Simulation summary

crystal; symmetry; method; remark; result
SiO2/HfO2 (amorphous, oxide dipole layer with Ba/Ti = 75/25); -; r²SCAN; a learned potential made the glass; "ΔV_th -1.03 V; extra thickness 2.96 angstrom; energy per cation relative to the crystalline oxide -1.24 eV"
NaCl (100) with a KYS2 (10-14) overlayer; -; r²SCAN+rVV10 with HSE06 band edges; -; "VBO (KYS2 relative to NaCl) 2.22 eV; CBO (KYS2 relative to NaCl) -1.21 eV"
Fm-3m PbS(100) on I-42m Cu2CdSiTe4(001); -; r²SCAN+rVV10 with HSE06 band edges; -; "VBO (PbS relative to Cu2CdSiTe4) -0.368 eV; CBO (PbS relative to Cu2CdSiTe4) -1.06 eV"
Ti2GaN (0001) on a MgSiAs2 (100) substrate; -; r²SCAN+rVV10; -; "minimum atom–atom distance between film and substrate 2.41 angstrom; interface dipole Δ 0.499 eV"
V2AlC (0001) contact to ZnO2H2 (001); -; r²SCAN+rVV10 with HSE06 band edges; this method failed a lab check: a barrier's change between two metals on one substrate; "E_c − E_F at the interface 0.913 eV; E_F − E_v at the interface 4.01 eV"
LaSi (lanthanum monosilicide); #63; r²SCAN; the magnetic order is undecided; magnetic moment 0.07 μB per atom
LaScO3/K0.5Na0.5TaO3 on K0.5Na0.5TaO3(001); -; a dielectric-dependent hybrid + spin-orbit coupling; this method failed a lab check: barrier for electrons; CBO (K0.5Na0.5TaO3 relative to LaScO3) -2.48 eV
Ta (110) on a monoclinic Ga2O3 (100) substrate; -; r²SCAN+rVV10; this method failed a lab check: work of separation; interface separation energy 2.25 J/m^2
interface of Si1−xGex (x = 0.46875) with Si1−xGex (x = 0.90625) on Si0.25Ge0.75(001); -; HSE06 + spin-orbit coupling; -; "CBO (Si0.09375Ge0.90625 relative to Si0.53125Ge0.46875) 0.335 eV; VBO (Si0.53125Ge0.46875 relative to Si0.09375Ge0.90625) -0.336 eV; calculated band gap of Si0.53125Ge0.46875 0.807 eV; calculated band gap of Si0.09375Ge0.90625 0.806 eV"
Pmmn CuTe(001) on F-43m GaP(100), fit 3; -; r²SCAN+rVV10; this method failed a lab check: work of separation; interface separation energy 0.296 J/m^2
TaSb2 (10-1) on a Rb2S (111) substrate; -; r²SCAN+rVV10; -; "minimum atom–atom distance between film and substrate 2.54 angstrom; interface dipole Δ 2.63 eV"
Ta3N5 (001) on an As2Te3 (100) substrate; -; r²SCAN+rVV10; -; "interface separation energy 0.656 J/m^2; minimum atom–atom distance between film and substrate 3.05 angstrom; interface dipole Δ -0.0227 eV"